Q: What does r2SCAN+rVV10 give for a Br atom (in Br3Si; bonded to Si) of reacted SiBr4 (split into Br3Si (on Hf and O) and Br (on Hf)) on clean (-111) face of HfO2 in the monoclinic phase (0.76 nm⁻² coverage) (remark: other products may be lower)?
A: The r(Br-Si) is 2.18 Å and the height above the topmost non-hydrogen atom of the adsorbate-free surface is 2.9 Å.